Calculated properties

| crystal | symmetry | case | lab value | method | remark | result |
|---|---|---|---|---|---|---|
| ZrGe2 | P21/m | - | ZrGe2 (oC12 (ZrSi2), Cmcm): band gap = 0 eV (a metal, no gap) | PW91 | - | calculated electronic band gap 0.0 eV |
| hcp Re | - | (11-20) face, 6.9 Å film | - | PBE | - | near-Fermi-level density of states (DOS, window half-width ≈ 0.2 eV) 0.994 states/eV per atom |
| Sr6SnPbO2 | Fm-3m | - | - | PBE | - | bulk elastic modulus 43 GPa |
| GaP | - | (110) face, 21.1 Å film | - | PBEsol | - | mean distance to the closest neighbouring atom 2.343 Å; extent of the slab's atomic coordinates along the surface normal 19.64 Å; shortest interatomic distance 2.317 Å |
| C14 MgZn2 | - | Li_{Mg} center, 25% Li | - | AM05 | - | near-Fermi-level density of states (DOS, window half-width ≈ 0.4 eV) 0.273 states/eV per atom |
| La2Ni2Ga3Al | Cmmm | (100) face, 8.5 Å film | - | PBE | - | mean distance to the closest neighbouring atom 2.595 Å; extent of the slab's atomic coordinates along the surface normal 6.594 Å; shortest interatomic distance 2.402 Å |
| D022 ZrAl3 | - | (100) face, 4.0 Å film | ZrAl3 (phase not stated): work function = 3.31 eV (1400 K, approximate) | r²SCAN | - | workfunction 4.0 eV |
| SrAg2Sn2 | I4/mmm | - | - | PBE+D3(BJ) | - | near-Fermi-level density of states (DOS, window half-width ≈ 0.4 eV) 0.332 states/eV per atom |
| NiAs | Cm | Sb substituting for As (site 2 of 2), 1 in 18 | - | LDA | - | near-Fermi-level density of states (DOS, window half-width ≈ 0.4 eV) 0.534 states/eV per atom |
| ScPO4 | I-4 | (100) face, 5.7 Å film | - | PBE | - | calculated lowest direct band-gap energy E_dir 4.752 eV |
| GeTe | - | (11-20) surface slab, about 13 Å thick, with Cd for the outermost Ge | - | rev-vdW-DF2 | - | electron affinity 4.5 eV |
| beta-TaNO | P21/c | (001) face, 7.7 Å film | - | rSCAN | doubtful: it includes the strain energy of another functional's geometry | surface energy 1.8 J/m² |
| LiAg | P63/mmc | (10-10) face, 7.6 Å film | - | PW91 | - | surface energy 0.8 J/m² |
| SiGe | C2/c | (001) surface, 11.1 Å film, hydrogen-capped | - | AM05 | - | electron affinity 3.5 eV |
| NiAg2Al3 | P4/mmm | Ag_{Ni}^0 center, 24-atom cell, from the pure elements | - | MACE-MPA-0 (machine-learned potential) | - | formation energy 1.8 eV |
| Ta3Ge4Si2 | C222 | - | - | PBEsol | - | lattice parameter along the a axis 4.889 Å; b-axis length 8.460 Å; c 6.680 Å; D_calc 10.69 g/cm3; mean distance to the closest neighbouring atom 2.603 Å; shortest interatomic distance 2.592 Å |